First-principles data

Crystal, Symmetry, Case, Functional, Density of states within about 0.4 eV of the Fermi level [states/eV per atom]
MgNbZn2, "P4/mmm, no. 123", "neutral antisite Mg on the Nb sublattice, 32-atom cell", r2SCAN, 0.315